tetragonal Zr2AuGa (P4/mmm) by r²SCAN → calculated fundamental gap including spin–orbit effects 0.00 eV
Ba4IrGa (C2/c) by r²SCAN → calculated fundamental gap including spin–orbit effects 0.00 eV